Simulation summary

Compound, Symmetry, System, Theory, Remark, Chromium–nitrogen distance for the 3 closest nitrogen neighbors [Å], Distance between Cr and its 4th closest N neighbour [Å]
wurtzite GaN, P63mc, "Cr on Ga's site, neutral, 3 unpaired electrons", HSE06, "from a small supercell, whose images affect the defect strongly", 1.95, 2.00